DFT results

crystal & symmetry & functional & remark & result \\
\hline
MgMn$_{5}$Se$_{6}$ & C2/m & r2SCAN meta-GGA & - & mean Bader basin volume (Mg) 6.1 Å³; mean Bader basin volume (Mn) 12.4 Å³; mean Bader basin volume (Se) 28.8 Å³ \\
Sc$_{2}$NiAs & Amm2 & r2SCAN meta-GGA & - & mean Bader basin volume (Sc) 11.5 Å³; mean Bader basin volume (Ni) 22.2 Å³; mean Bader basin volume (As) 25.4 Å³ \\
BaPt$_{2}$Ge & Pnma & r2SCAN meta-GGA & - & states at the Fermi level 0.43 per eV per atom \\
NaUBrCl4 & C2/m & r2SCAN+U & - & volume 36 Å³ per atom \\
Rb3K2InI6 & C2/m & r2SCAN+rVV10 & - & electrons per atom (filled shells, In 5p) 1.0; electrons per atom (filled shells, I 5p) 5.7; band centre from the valence band top (filled shells, I 5p) -1.52 eV \\
Ti4FeCo3 & P4/mmm & r2SCAN meta-GGA & - & bulk modulus 154 GPa \\
Sc$_{5}$Al$_{2}$ & R$\bar{3}$m & r2SCAN meta-GGA & - & interband ε2 (0.5 eV) 59; interband ε2 (0.75 eV) 42; interband ε2 (1 eV) 37; interband ε2 (1.25 eV) 25; interband ε2 (1.5 eV) 21; interband ε2 (2 eV) 22 \\
Y$_{2}$Pt$_{2}$In & P4/mbm & r2SCAN meta-GGA & metallic, and in good metals electrons carry most of the heat & electronic thermal conductivity by Wiedemann Franz at 300 K 21 W/(m K); bulk over shear modulus 2.80; longitudinal sound speed 3.91 km/s; transverse sound speed 1.92 km/s; mean sound speed 2.16 km/s; Debye temperature 229 K; minimum lattice thermal conductivity 0.55 W/(m K) \\